Computed values

We ran HISS on near-interface N_O in an a-SiO<sub>2</sub>/a-InGaZnO<sub>4</sub> stack (a-InGaZnO<sub>4</sub> side, 2.5 Å from interface 1, local coordination 1 Ga + 1 In + 1 Zn) (remark: one site in one model; a nearby site is lower; a lower state of another sort isn't counted; includes a wider rearrangement of the stack; not converged with the cell's size; an unsure charge correction; the same calculation in HSE06 missed its lab check) and found that its spacing of the (q/q−1) and (q+1/q) charge transition levels, U_eff = ε(q/q−1) − ε(q+1/q), at q = +3 is -0.86 eV.
When Pca2₁ Hf<sub>0.5</sub>Zr<sub>0.5</sub>O<sub>2</sub> with 3.12% Ga on cation sites and 1.56% F on anion sites (fully relaxed Zr<sub>16</sub>Hf<sub>15</sub>GaO<sub>63</sub>F supercell, one special quasi-random structure) is calculated with r²SCAN (remark: not checked against measurements), the VRH bulk modulus is 205 GPa and the Hill average of the shear modulus, μ<sub>H</sub> is 106 GPa.
When an In atom (with a share of the trapped electrons; neighbours O at 2.21, 2.26, 2.27 and 2.44 Å; nearest metal Zn at 2.73 Å; 2.05 Å from the defect) at an O vacancy (charge 0; the missing O was bonded to 2 In and 1 Zn; nearest metals Zn at 1.7 Å, In at 2.1 Å, In at 2.5 Å, Zn at 2.7 Å and In at 3.0 Å) in In-Zn-O in the amorphous phase (In:Zn at. ratio 5:1) is calculated with r²SCAN (remark: not checked against measurements; a learned potential made the glass; it may ionize in a larger cell; with the core hole its sign may differ), the In 1s BE shift (initial state only) vs. mean In BE of the defect-free film is 0.46 eV and the In 1s BE shift (initial state only, same atom, defective minus pristine) is 0.39 eV.
When an O atom (in CO; bonded to C; O-C 1.14 Å) of the adsorbed product of the step Co(C5H5)(CO)* → Co(C5H5)* + CO* (earlier: CoCp(CO)2 dissociates at its bond to CO) on pristine aluminum (111) substrate (adsorbed at an areal density of 0.91/nm²) is calculated with PBEsol ΔSCF on r2SCAN+rVV10 geometries (remark: its lab check passed, but had no case like this; the product may have lower forms), the BE(O 1s) relative to the Fermi edge with single-line experimental calibration is 532.68 eV.
We ran r2SCAN on r2SCAN+rVV10 geometries on reacted acetone (turned into C3H7O2 (with OH from the slab, on Ti)) on hydroxylated (001) face of anatase-phase TiO<sub>2</sub> bearing 4.7 terminal OH groups per square nanometer (adsorbed at an areal density of 0.78/nm²) (remark: the real surface's full reconstruction is left out; other products may be lower) and found that its adsorbate-induced vacuum level shift relative to the adsorbate-free surface is -0.32 eV.
When SiH<sub>2</sub>I<sub>2</sub>* dissociation to SiH<sub>2</sub>I* and I* on the Co/Si-terminated CoSi(100) surface at a preadsorbed CH<sub>2</sub>CHCH<sub>2</sub> coverage of 3.4 nm⁻² (1.17 nm² surface supercell) is calculated with harmonic transition-state theory on rev-vdW-DF2 (remark: this method missed its lab check on clean surfaces' barriers; the layer rearranges into a higher form than its reference, and a lower one may exist; it may split as it lands; the barrier may be too high, as the path starts above the reactants' lowest state), the log10 of the forward rate constant in s⁻¹ at 200 °C is 5.3, the log10 of the forward rate constant in s⁻¹ at 300 °C is 6.5 and the log10 of the forward rate constant in s⁻¹ at 400 °C is 7.4.
We ran r²SCAN on Al<sub>Zr</sub> in ordered Hf<sub>0.5</sub>Zr<sub>0.5</sub>O<sub>2</sub> in No. 7 (N↑ − N↓ equivalent to 2 μB at q = +1 and 1 μB at q = 0) (remark: the same atoms are lower as another defect; one charge would lose its carrier to a band; the host also self-traps holes; from an extrapolated curve; such barriers missed their lab check, and real ones can be far lower) and found that its classical hole capture barrier at charge 0 from the configuration coordinate diagram is 0.25 eV and its hole capture barrier from Marcus theory (initial charge state 0) is 0.27 eV.
When an Al atom (bonded to 3 C, and to F of the surface) of intact adsorbed AlMe3 on Si(100)-(2×1), with one F on each dimer atom (coverage 0.85 per nm²) is calculated with r2SCAN ΔSCF on r2SCAN+rVV10 geometries (remark: not checked against measurements; at best metastable, as a reacted form is lower), the core-level shift (CLS) of Al 2p3/2 relative to aluminum coordinated to 3 C in the free AlMe3 molecule is -1.24 eV, the ΔE<sub>IS</sub>(Al 2p3/2) relative to Al bonded to 3 C in gaseous AlMe3 is 0.26 eV and the ΔE<sub>FS</sub>, final-state Al 2p3/2 shift relative to Al with 3 C neighbours in free trimethylaluminium is -1.50 eV.
We ran r²SCAN on Al on Si's site next to interstitial Li in alpha-quartz SiO2 in P3221 (charge 0, atom: O with 1 Si at 1.60 Å, 1 Al at 1.77 Å and 1 Li at 1.92 Å, 1.8 Å from the defect) and found that its ground-state Bader charge of O is -1.62 e and its change in O Bader charge relative to the perfect crystal is 0.00 e.
When oxygen vacancy near the a-HfO<sub>2</sub>/a-SiO<sub>2</sub> interface (at a depth of 5.5 Å in amorphous SiO<sub>2</sub> from interface 1) is calculated with HISS (remark: one site in one model; shallow levels aren't counted), the stable charge state at the VBM of amorphous HfO<sub>2</sub> is 2 e and the charge state of lowest formation energy at the conduction band minimum of amorphous HfO<sub>2</sub> is 0.00 e.
We ran r2SCAN+rVV10 on rescaled rev-vdW-DF2 geometries on O out-diffusion at Sc-terminated ScSi(010) (axes c < a < b, the most weakly bound atom of an adsorbed layer of 10.3 O atoms/nm² (6 per cell), with the others left on the surface, from its most stable site up to 2.15 Å deep to that on the surface) (remark: not checked against measurements; a whole plane shifted sideways, so it may depend on the slab's size; metastable, as a structure with another adatom moved lies lower; the saddle leads to a state with another adatom moved; not the effective barrier, as the route passes a lower minimum that would trap the atom) and found that its transition-state energy relative to the initial state, excluding zero-point energy is 0.16 eV.
We ran PBEsol ΔSCF on r2SCAN+rVV10 geometries on an N atom (in C4H12N2Ti; bonded to 2 C and Ti) of the adsorbed product of the step Ti(NMe2)3* → Ti(NMe2)2* + NMe2* (earlier: Ti(NMe2)4 dissociates at its bond to NMe2) on pristine iridium (111) substrate (adsorbed at an areal density of 0.98/nm²) (remark: not checked against measurements; the product may have lower forms) and found that its N 1s binding energy shift with respect to N bound to 2 C and one Ti in gas-phase TDMAT (work function of the adsorbate-free surface added) is 0.44 eV.
We ran HSE on interstitial Mn in Cu2O in Pn-3m (remark: a lower state may be missing; this method missed its lab check) and found that its highest stable charge q is 2 e.
We ran HSE on a Si vacancy near the interface of SiO2 on 4H-SiC(1-100) (1.1 Å into the 4H-SiC from interface 2, at a site bonded to 3 C + 1 O) (remark: one site in one model; the defect moves or rebonds away from this site; this method missed its lab check) and found that its C-13 isotropic hyperfine constant (A<sub>iso</sub>) on the maximum-spin atom, charge state +1 is 123.5 MHz.
When the gas-phase ligand exchange HfI4 + SiCl4 → HfClI3 + SiCl3I is calculated with transition-state theory with Eckart tunneling on ωB97M-V//ωB97X-D3(BJ) (remark: not checked against measurements), the log10 k at 100 °C (high-pressure limit, k in cm³ molecule⁻¹ s⁻¹) is -29.7, the log10 k at 200 °C (high-pressure limit, k in cm³ molecule⁻¹ s⁻¹) is -26.6, the log10 k at 300 °C (high-pressure limit, k in cm³ molecule⁻¹ s⁻¹) is -24.4 and the log10 k at 400 °C (high-pressure limit, k in cm³ molecule⁻¹ s⁻¹) is -22.9.
We ran GGA-PBEsol on a 4-atom Bi cluster on bare WC(0001), ending in W (unreacted with the surface) (remark: the same calculation in r2SCAN+rVV10 missed its lab check; a larger cell may hold a lower, longer shape) and found that its heaped or upright form energy, taken relative to the flat-lying form is 2.63 eV.